Computed values

Fr3YS3 (C2/m) was studied in r2SCAN+rVV10, where its formation enthalpy equals -1.67 eV atom⁻¹.
K3NdSm2S6 (C2/m) was studied in r2SCAN+rVV10, where its formation enthalpy equals -2.17 eV atom⁻¹.
Within r²SCAN, hafnium zirconium tantalum nitride (HfZr2TaN4) (No. 10) is found to have a formation enthalpy of -1.70 eV atom⁻¹.
Within r²SCAN, HgCrIO6 (P312) is found to have a formation enthalpy of -0.93 eV atom⁻¹.
Cs2MgGeTe4 (No. 121) was studied in r2SCAN+rVV10, where its formation enthalpy equals -0.88 eV atom⁻¹.
Within r2SCAN+rVV10, C9H10ClF2NPd (No. 2) is found to have a formation enthalpy of -0.26 eV atom⁻¹.
Within r2SCAN+rVV10, copper chromium tin telluride (CuCrSnTe4) (No. 74) is found to have a formation enthalpy of -0.27 eV atom⁻¹.
Within r²SCAN, Cu2AuAsS4 (No. 121) is found to have a formation enthalpy of -0.16 eV atom⁻¹.
Within r²SCAN, intermetallic Sc2IrPd (No. 123) is found to have a formation enthalpy of -1.02 eV atom⁻¹.
potassium thallium indium bromide (KTlIn2Br4) (No. 10) was studied in r2SCAN+rVV10, where its formation enthalpy equals -1.05 eV atom⁻¹.
Within r²SCAN, intermetallic LaGa2Sn2 (No. 63) is found to have a formation enthalpy of -0.40 eV atom⁻¹.
intermetallic CaMgAu2 (No. 166) was studied in r²SCAN, where its formation enthalpy equals -0.70 eV atom⁻¹.
intermetallic Hf2NiPd3Al2 (No. 156) was studied in r²SCAN, where its formation enthalpy equals -0.78 eV atom⁻¹.
Within r²SCAN, strontium yttrium technetium oxide (Sr2YTcO6) (No. 14) is found to have a formation enthalpy of -2.88 eV atom⁻¹.
Ba2GeN2 (No. 64) was studied in r²SCAN, where its formation enthalpy equals -0.70 eV atom⁻¹.
Within r2SCAN+rVV10, Rb2Ho2HfS6 (C2/m) is found to have a formation enthalpy of -2.10 eV atom⁻¹.